{"compound": "Ni₈In₃AuZn₄", "space_group": "Immm, orthorhombic", "method": "PBEsol", "remark": "doubtful: the cell and its end members may not have kept one structure", "alloy formation enthalpy from the I4/mmm parent compounds Ni₂AuZn and Ni₂InZn [meV atom⁻¹]": 0.074}
{"compound": "strontium pyroantimonate weberite", "system": "neutral Sb monovacancy (V_Sb) (site 1 of 2), relative to the pure elements, supercell of 44 atoms", "method": "vdW-DF-C09", "remark": "doubtful: it includes the strain energy of another functional's geometry", "formation energy [eV]": 13.12}
{"compound": "ZrAu", "space_group": "P4/mmm, tetragonal", "method": "HSE06", "DOS near EF (about ±0.2 eV) [states/eV per atom]": 0.884, "⟨vF⟩ [10⁵ m/s]": 6.191}
{"compound": "TaWS₂Se₂", "space_group": "P3m1, trigonal", "system": "neutral S-on-Se antisite defect (S_Se) (next to 3 W), 24-atom supercell", "method": "r2SCAN+rVV10", "DOS near EF (about ±0.4 eV) [states/eV per atom]": 0.341}
{"compound": "AcGaF₆", "space_group": "R3̄m, rhombohedral", "method": "HSE06", "theoretical Eg (direct) [eV]": 8.557, "hole effective mass mh* harmonically averaged over directions [m_e]": 2.544}
{"compound": "Rh₂CoAl₃(110) surface", "space_group": "P4/mmm, tetragonal", "system": "film 8.3 angstroms in thickness", "method": "HISS", "remark": "doubtful", "workfunction [eV]": 4.78}
{"compound": "Tl2Se5", "system": "(010) film, about 12 Å thick", "method": "PBEsol", "E_vac − E_VBM [eV]": 4.67}
{"compound": "CaRh2Ge2", "space_group": "I4/mmm", "system": "neutral Ca vacancy, 25-atom cell", "method": "HSE06", "DOS near EF (about ±0.4 eV) [states/eV per atom]": 0.267}
{"compound": "CuIn₂Sb₂", "space_group": "P2₁/c, monoclinic", "method": "PET-OMAD-S (machine-learned potential)", "remark": "without LO-TO splitting", "highest-frequency Γ mode without LO–TO splitting [cm^-1]": 174}
{"compound": "actinium oxide", "space_group": "P3̄m1, trigonal", "system": "N incorporated on the O sublattice (N_O) (6-fold site), substitution level 1/27", "method": "r²SCAN", "ΔE_sub [eV]": 5.27}
{"compound": "RuNi2Cu2", "space_group": "R-3m", "system": "(10-11) surface, 6.6 Å film", "method": "HSE06", "workfunction [eV]": 4.63}
{"compound": "IrIn", "space_group": "C2/m, monoclinic", "method": "PET-MAD-S 1.6 (machine-learned potential)", "average volume per atom [Å3/atom]": 18.3}
{"compound": "MgLaIrGe₂", "space_group": "I4̄m2, tetragonal", "method": "optB86b-vdW", "remark": "doubtful: it includes the strain energy of another functional's geometry", "E_form [eV atom⁻¹]": -0.69}
{"compound": "Hf₃Te₂", "space_group": "I4/mmm, tetragonal", "method": "rVV10", "E_form [eV atom⁻¹]": -0.53}
{"compound": "cubic double perovskite Ba₂CaReO₆", "system": "La incorporated on the Ba sublattice (La_Ba), substitution level 1/8", "method": "HSE06", "remark": "doubtful: it includes the strain energy of another functional's geometry", "ΔE_sub [eV]": -0.28}
{"compound": "VCuGa₂", "space_group": "P4/mmm, tetragonal", "system": "neutral vanadium-on-Cu antisite defect, relative to the pure elements, supercell of 32 atoms", "method": "HSE06", "remark": "doubtful: it includes the strain energy of another functional's geometry", "formation energy [eV]": 0.13}
{"compound": "Au₂SnSb(112̄0) surface", "space_group": "R3̄m, rhombohedral", "system": "film 4.1 angstroms in thickness", "method": "HSE06", "workfunction [eV]": 4.29}
{"compound": "TiAl3", "space_group": "P63/mmc", "system": "neutral Ti-on-Al antisite, 48-atom cell", "method": "optB88-vdW", "DOS near EF (about ±0.4 eV) [states/eV per atom]": 0.585}
{"compound": "HfZrNbN₃", "space_group": "P6̄m2, hexagonal", "system": "Sn incorporated on the Hf sublattice (Sn_Hf), substitution level 1/8", "method": "r2SCAN+SOC", "remark": "doubtful: it includes the strain energy of another functional's geometry", "ΔE_sub [eV]": 6.37}
{"compound": "ZrTaCoSi2", "space_group": "I-4m2", "system": "(100) surface, 3.8 Å film", "method": "HSE06", "DOS near EF (about ±0.2 eV) [states/eV per atom]": 0.348, "spin polarization near EF [%]": 10.47, "highest spin moment of any atom [Bohr magnetons]": 1.703}
{"compound": "2H-niobium disulfide", "space_group": "P6₃/mmc, hexagonal", "system": "Au incorporated on the Nb sublattice (Au_Nb), substitution level 1/8", "method": "rev-vdW-DF2", "ΔE_sub [eV]": 4.35}
{"compound": "Bi₆Se₂S₄Te₃", "space_group": "Cm, monoclinic", "method": "GAM", "remark": "doubtful", "hole effective mass mh* harmonically averaged over directions [m_e]": 1.084}
{"compound": "PuIn", "space_group": "P4/mmm, tetragonal", "method": "LDA", "DOS near EF (about ±0.2 eV) [states/eV per atom]": 2.505, "⟨vF⟩ [10⁵ m/s]": 1.664, "spin polarization near EF [%]": 79.43, "highest spin moment of any atom [Bohr magnetons]": 5.112}
{"compound": "Sr₃AuSn₃", "space_group": "P1̄, triclinic", "system": "neutral Sr monovacancy (V_Sr) (7-fold site), relative to the pure elements, supercell of 28 atoms", "method": "PBEsol", "formation energy [eV]": 2.64}
{"compound": "Ir₂Co₂NiAl₅", "system": "(110)-oriented film, ~8 Å slab cut parallel to {101} of the tetragonal parent structure, with Ag occupying the outermost Al sites", "method": "LDA", "net magnetization [μ_B/atom]": 0.08}
{"compound": "NbGe", "system": "(001)-oriented film, roughly 10 Å in thickness, outermost Nb sites occupied by Ta", "method": "HSE06", "theoretical energy band gap [eV]": 0.00}
{"compound": "MgYPt2Si2", "space_group": "P-3m1", "system": "(11-20) surface, 8.4 Å film", "method": "r²SCAN", "theoretical energy band gap [eV]": 0.00}
{"compound": "CaPtCuGa₂(100) surface", "space_group": "I4̄m2, tetragonal", "system": "film 8.2 angstroms in thickness", "method": "r²SCAN", "DOS near EF (about ±0.2 eV) [states/eV per atom]": 0.385}
{"compound": "La₄SnPbO₁₀", "space_group": "P2/m, monoclinic", "method": "r²SCAN", "average volume per atom [Å3/atom]": 13.9}
{"compound": "Ba₂LaNbO₆", "space_group": "C2/m, monoclinic", "system": "Lu incorporated on the Ba sublattice (Lu_Ba), substitution level 1/6", "method": "r²SCAN", "ΔE_sub [eV]": 1.09}
{"compound": "Y4AgAl3", "space_group": "P4/mmm", "system": "(110) surface, 10.0 Å film", "method": "r2SCAN+SOC", "DOS near EF (about ±0.2 eV) [states/eV per atom]": 0.630}
{"compound": "Ti₈C₅", "space_group": "R3̄m, rhombohedral", "method": "MS1", "remark": "doubtful: the average over energy may be far from the value at the Fermi level itself, and can even change the other way", "DOS near EF (about ±0.4 eV) [states/eV per atom]": 0.460}